Computed values

1. Ti6N7 (P-3m1), (0001) surface: r2SCAN surface energy σ 0.0 J/m2
2. AgB3O5 (Pna2_1, No. 33), (100) face: r2SCAN surface energy σ 0.8 J/m2
3. Na3Ge3TaSi2O14 (P321), (10-11) surface: r2SCAN surface energy σ 1.1 J/m2
4. InAl4N5 (Cmc2_1, No. 36), (310) face: r2SCAN surface energy σ 2.2 J/m2
5. Ba2GaSbO6 (Fm-3m, No. 225), (311) face: r2SCAN surface energy σ 1.1 J/m2
6. NiB4 (R-3m, No. 166), (10-14) face, NSP calculation: r2SCAN surface energy σ 2.2 J/m2
7. indium(I) sulfide (In2S) (P6_3/mmc, No. 194), (0001) face: r2SCAN surface energy σ 0.1 J/m2
8. Al3C (R-3m), (10-14) surface: r2SCAN surface energy σ 1.1 J/m2
9. CaMgCu2P2 (P-3m1, No. 164), (11-22) face: r2SCAN+rVV10 surface energy σ 1.1 J/m2
10. Ti5Fe2Ru8Sn2Si3 (C2/m), (40-3) surface, no spin: r2SCAN+rVV10 surface energy σ 2.8 J/m2
11. ZnSn3O7 (P2/m), (10-3) surface: r2SCAN surface energy σ 1.1 J/m2
12. NaZr2N3 (P-3m1, No. 164), (01-13) face: r2SCAN surface energy σ 1.3 J/m2
13. Sc2TiO5 (P2_1/c, No. 14), (10-2) face: r2SCAN surface energy σ 1.0 J/m2
14. Ta5Zn (Cmmm), (001) surface: r2SCAN surface energy σ 2.5 J/m2
15. Ti3ON3 (Pm-3m, No. 221), (111) face: r2SCAN+rVV10 surface energy σ 0.7 J/m2
16. Cs2Cu3Au3S4 (Cm, No. 8), (31-1) face: r2SCAN+rVV10 surface energy σ 0.3 J/m2
17. Ti8Ge15RuO48 (P1), (1-10) surface: r2SCAN surface energy σ 0.7 J/m2
18. Ba16CuHf3O24 (P-1, No. 2), (01-1) face: r2SCAN surface energy σ 0.6 J/m2
19. Ti7F27 (P1, No. 1), (101) face: r2SCAN+U+rVV10 (remark: may be polar) surface energy σ 0.3 J/m2
20. Ca2NiTeO6 (P2_1/c, No. 14), (011) face: r2SCAN (remark: may be polar) surface energy σ 1.8 J/m2
21. Al4GeSb2Te (I-42m, No. 121), (102) face: r2SCAN+rVV10 surface energy σ 0.8 J/m2
22. NaYBr4 (P2/c, No. 13), (100) face: r2SCAN surface energy σ 0.1 J/m2
23. La4PdO7 (C2/m, No. 12), (20-1) face: r2SCAN surface energy σ 0.7 J/m2
24. Ba2Sc8In2Ga2O3 (I4/mmm, No. 139), (001) face: r2SCAN surface energy σ 0.2 J/m2